Simulation summary

formula  symmetry  case  method  remark  result
alpha-aluminum oxide  -  Li interstitial (Liᵢ), charge state +1, free-carrier scattering neglected, defect concentration 1 × 10²⁰ cm⁻³  PBEsol (partly with r²SCAN force constants) + T-matrix and Boltzmann transport  the same calculation in r2SCAN missed its lab check on dopants that give free carriers; the defect's scattering is probably a little low  in-plane (⊥ c) lattice thermal conductivity at 300 K 33.5 W/mK; κL ∥ c at 300 K 33.8 W/mK
beta-silicon nitride  -  S-for-N substitution (S_N), +1 charged defects on the threefold-axis N site (2c), phonon scattering by free carriers not included, mean over crystal directions  PBEsol (partly with r²SCAN force constants) + T-matrix and Boltzmann transport  the same calculation in r2SCAN missed its lab check on dopants that give free carriers; the defect's scattering is probably a little low; this method makes the pure crystal's conductivity far too high  lattice thermal conductivity at 300 K for a defect concentration of 1 × 10¹⁷ cm⁻³ 163 W/mK; κ_lat(300 K) at a defect concentration of 1×10¹⁸ cm⁻³ 161 W/mK; phonon thermal conductivity at 300 K and a defect density of 1 × 10¹⁹ cm⁻³ 147 W/mK; lattice heat conductivity for 1 × 10²⁰ defects per cubic centimetre at 300 K 99.9 W/mK; 300 K lattice thermal conductivity at a defect density of 1E21 cm-3 46.1 W/mK
3C-silicon carbide  -  Mg-for-Si substitution (Mg_Si), -2 charge state, excluding phonon scattering by free carriers  HSE06 (partly with r²SCAN force constants) + T-matrix and Boltzmann transport  the same calculation in r2SCAN missed its lab check on dopants that give free carriers; the defect's scattering is probably a little low; may not be converged in the phonon mesh  lattice thermal conductivity at 300 K for a defect concentration of 1 × 10¹⁷ cm⁻³ 541 W/mK; κ_lat(300 K) at a defect concentration of 1×10¹⁸ cm⁻³ 535 W/mK; phonon thermal conductivity at 300 K and a defect density of 1 × 10¹⁹ cm⁻³ 495 W/mK; lattice heat conductivity for 1 × 10²⁰ defects per cubic centimetre at 300 K 353 W/mK; 300 K lattice thermal conductivity at a defect density of 1E21 cm-3 185 W/mK
zincblende aluminum antimonide  -  As-for-Sb substitution (As_Sb), uncharged  HSE06 (partly with r²SCAN force constants) + T-matrix and Boltzmann transport  the same calculation in r2SCAN missed its lab check  lattice thermal conductivity at 300 K for a defect concentration of 1 × 10¹⁷ cm⁻³ 68.5 W/mK; κ_lat(300 K) at a defect concentration of 1×10¹⁸ cm⁻³ 67.7 W/mK; phonon thermal conductivity at 300 K and a defect density of 1 × 10¹⁹ cm⁻³ 61.4 W/mK; lattice heat conductivity for 1 × 10²⁰ defects per cubic centimetre at 300 K 41.6 W/mK; 300 K lattice thermal conductivity at a defect density of 1E21 cm-3 19.7 W/mK
zinc-blende InP  F-43m  Hf on In's site, charge +1, no free-carrier scattering  PBEsol (partly with r²SCAN force constants) + T-matrix and Boltzmann transport  the same calculation in r2SCAN missed its lab check on dopants that give free carriers; the defect's scattering is probably a little low  lattice thermal conductivity at 300 K for a defect concentration of 1 × 10¹⁷ cm⁻³ 51.0 W/mK; κ_lat(300 K) at a defect concentration of 1×10¹⁸ cm⁻³ 49.9 W/mK; phonon thermal conductivity at 300 K and a defect density of 1 × 10¹⁹ cm⁻³ 42.0 W/mK; lattice heat conductivity for 1 × 10²⁰ defects per cubic centimetre at 300 K 23.3 W/mK; 300 K lattice thermal conductivity at a defect density of 1E21 cm-3 9.86 W/mK
cubic boron nitride  -  As-for-N substitution (As_N), charge state +2, free-carrier scattering neglected, defect concentration 1 × 10²⁰ cm⁻³  HSE06 (partly with r²SCAN force constants) + T-matrix and Boltzmann transport  the same calculation in r2SCAN missed its lab check on dopants that give free carriers; the defect's scattering is probably a little low; rough, as its electronic state depends on the k-points; the force constants are rough  κ_lat at 300 K with the defect modeled as a pure force-constant perturbation 354 W/mK
β-gallium(III) oxide  #12  In-for-Ga substitution (In_Ga), octahedral Ga position, charge q = 0, defect density 1e20 cm⁻³, isotropic average  r²SCAN + T-matrix and Boltzmann transport  this method missed its lab check  phonon thermal conductivity at 300 K with the defect's mass mismatch but unchanged force constants 18.0 W/mK; κ_lat at 300 K with the defect modeled as a pure force-constant perturbation 17.9 W/mK
cubic BAs  F-43m  interstitial Fe, neutral, 2 unpaired electrons, 1e20 defects/cm³  PBEsol (partly with r²SCAN force constants) + T-matrix and Boltzmann transport  the same calculation in r2SCAN missed its lab check; leaves out scattering by the defect's spin or reorientation; from a small supercell, whose images affect the defect strongly  phonon thermal conductivity kph at 300 K for a Casimir length of 20 nm 16.8 W/mK; phonon thermal conductivity kph at 300 K for a Casimir length of 100 nm 41.2 W/mK; phonon thermal conductivity kph at 300 K for a Casimir length of 1000 nm 80.8 W/mK